DFT results

## baddeleyite (zirconia), Pt_Zr defect, charge +1, spin 1/2, about C1 symmetry, nucleus: Zr with 7 O at 2.04 to 2.34 Å, 2.34 Å from the atom with the most spin
r²SCAN on HSE06 geometries results
remark: not checked against measurements
⁹¹Zr nuclear quadrupole coupling constant (NQCC): -39.3 MHz